Simulation summary

At the DFT (r2SCAN) level, Nb4Ti2Ba7O21 (space group R-3m) shows a m_n* parallel to the (001) plane of 1.3 m_e.
At the DFT (r2SCAN) level, AlPd2Ca6 (space group Immm) shows a Pd 4d PDOS per atom integrated over occupied states of 9.7, a barycentre of the filled part of the Pd 4d band referenced to the Fermi energy of -3.05 eV, an Al 3p PDOS per atom integrated over occupied states of 3.3 and a barycentre of the filled part of the Al 3p band referenced to the Fermi energy of -1.29 eV.
At the r2SCAN+U shifted to the HSE06 gap level, Ca2NiTeO6 (space group P21/c) shows a photon energy at which the direct absorption coefficient reaches 1 μm⁻¹ of 4.67 eV, a theoretical energy difference ΔE (absorption onset minus band gap) of 0.46 eV, a photon energy at which the direct absorption coefficient reaches 10 μm⁻¹ of 5.09 eV, an absorption coefficient at 589 nm from direct transitions of 0.00 per μm and a η_max of an ideal 0.5 μm thick solar cell (direct transitions only) of 0.0 %.
At the DFT (r2SCAN) level, ScMgNiRh (space group F-43m) shows a real part ε_1 of the complex permittivity for 633 nm light of -7.6 and an imaginary relative permittivity (2nk) at 633 nm of 12.
At the r2SCAN+U level, TcCe7Br12 (space group R-3) shows an electronic DOS at the Fermi energy of 0.41 per eV per atom.
At the r2SCAN+U level, CuPbRbF6 (space group Imma) shows a Cu-site V_zz of 10.2 ×10²¹ V/m², an asymmetry parameter η of the Cu EFG tensor of 0.01, an absolute value of the nuclear quadrupole coupling constant of copper of 54.1 MHz and a highest-frequency Cu NQR line of 27.0 MHz.
At the hybrid DFT (HSE06) level, CuDyPbSe3 (space group Pnma) (remark: 4f levels left out) shows a theoretical energy gap of 2.1 eV.
According to DFT (r2SCAN), Y2Rh3PtGa4 (space group P-4m2) has a lightness (L*) of 77, an a* of 1, a colour coordinate b* of -2 and a chroma in the CIE L*a*b* colour space of 2.
According to DFT (r2SCAN), AlAg2CsF6 (space group R-3) has a closest Al–F contact distance of 1.82 angstrom, a closest Ag–F contact distance of 2.34 angstrom and a closest Cs–F contact distance of 2.97 angstrom.
According to DFT (r2SCAN), Au2Ti4CN (space group P-3m1) has a real part ε_1 of the complex permittivity for 633 nm light of 0.43 and an imaginary relative permittivity (2nk) at 633 nm of 17.
At the DFT (r2SCAN) level, ZnPd3 (space group P6_3/mmc) shows a mean Bader atomic volume of palladium of 15.7 Å3 and a mean Bader atomic volume of zinc of 11.2 Å3.
At the r2SCAN+rVV10 level, C12H10N4O2 (space group P2_1/c) shows a mean Bader atomic volume of carbon of 8.8 Å3, a mean Bader atomic volume of hydrogen of 5.2 Å3, a mean Bader atomic volume of oxygen of 17.7 Å3 and a mean Bader atomic volume of nitrogen of 13.7 Å3.